According to r2SCAN+SOC, indium replacing germanium in ZnGeSn2O6 (space group R3) (on 1 of 4 sublattice sites) has a substitution energy of -1.96 eV.